Computed values

When an N atom (bonded to 2 C and Ta) of intact adsorbed Ta(NtBu)(NEt2)3 on adsorbate-free Mo(110) (θ = 0.65 nm⁻²) is calculated with r2SCAN ΔSCF on r2SCAN+rVV10 geometries (remark: its lab check passed, but had no case like this), the BE(N 1s) relative to the Fermi edge with single-line experimental calibration is 397.91 eV.